Within optB88-vdW, TiVS3Se [Cm] (remark: doubtful: it includes the strain energy of another functional's geometry) is found to have a ΔHf of -1.28 eV atom⁻¹.
Sc2Si [P6_3/mmc] was studied in r2SCAN, where its mean density of states in a window of roughly ±0.2 eV centred on EF equals 1.262 states/eV per atom.
TiMoPt6 [P4/mmm] was studied in PBEsol, where its aggregate shear-wave velocity VS equals 2.476 km s⁻¹ and its Debye temperature ΘD from the average sound velocity equals 335.1 K.
In4AlPSb4 [I-4m2] was studied in r2SCAN, where its hole effective mass (harmonic mean over directions) equals 0.075 m0.
Within r2SCAN, WRu2Ir [Cmcm] is found to have a lattice parameter a of 5.489 Å, a b lattice parameter of 9.467 Å, a c lattice constant of 4.357 Å, a mass density of 16.96 g/cm^3 and an average nearest-neighbour interatomic distance of 2.682 Å.
GaAl2P2N [Imm2] was studied in evGW0@r²SCAN, where its theoretical E_gap equals 1.90 eV.
V3Fe [Pm-3n] (-0.75% biaxial strain in the (001) plane) was studied in PET-OMat-S (machine-learned potential), where its energy difference ΔE with respect to the unstrained lattice equals 2.007 meV atom⁻¹ and its mean biaxial stress (tension positive) equals -3.422 GPa.
Within r2SCAN, CoGaSn [F-43m] is found to have a mass density of 8.095 g/cm^3, an average nearest-neighbour interatomic distance of 2.545 Å, a lattice parameter a of 5.877 Å and an average of the 8 shortest interatomic distances from the Co site of 2.545 Å.
Sc2S2Te [R3m] was studied in r²SCAN+SOC, where its theoretical minimum direct band gap equals 0.842 eV.
Within LDA, Cs2AuBr [P4/mmm] is found to have a conduction-band effective mass of 0.29 m0.
solid hydrogen peroxide (HO) was studied in DD-r²SCANH, where its theoretical E_gap equals 10.48 eV.
Within PBEsol, Cs2VOF5 [I4mm] is found to have a static dielectric constant ε0 of 7.1.
FeRh4 [I4/m] was studied in HISS (remark: not the ground state; doubtful), where its cell volume per atom equals 14.0 Å3/atom.
Within AFQMC, BAlPSb [R3m] is found to have a cohesive energy per atom of 4.186 eV atom⁻¹.
Nb2Fe [I4/mcm] was studied in HISS, where its theoretical E_gap equals 0.00 eV.
Within PET-OMAD-S (machine-learned potential), Sr2Al2Si2P5N [P1] is found to have a cell volume per atom of 20.5 Å3/atom.